## VTaMoRu [P4mm]
MS0 results
density of states within about 0.2 eV of the Fermi level: 0.355 states/eV per atom
mean Fermi velocity: 4.032 10⁵ m/s

## ZrTiHfN3 [Imm2], on the lattice of ZrTiNbN3
GGA-PBEsol results
electron-phonon coupling constant λ: 0.707
electrons' mean free path at 300 K: 4.691 nm

## ZrAg5O3 [P31m]
vdW-DF results
volume: 17.0 Å³/atom

## Sr2RhGa [R3m]
r2SCAN+SOC results
remark: doubtful
mean Fermi velocity: 4.135 10⁵ m/s

## LuNbGe4 [Amm2], on the lattice of LuHfGe4
r²SCAN results
calculated band gap: 0.00 eV

## ZrTiGe [I4/mmm]
PBEsol+DMFT results
largest lasting moment of a d shell in the paramagnet: 0.340 μB
largest instantaneous moment of a d shell: 1.667 μB
mass enhancement of the quasiparticles: 1.256

## MgSnO2 [I4mm], +1% biaxial strain in the (100) plane
PET-OMat-S+D3(BJ) (machine-learned potential) results
remark: without LO-TO splitting
highest zone-center phonon: 569 cm-1

## BaAuAgSnGe [C2]
optPBE-vdW results
density of states within about 0.4 eV of the Fermi level: 0.419 states/eV per atom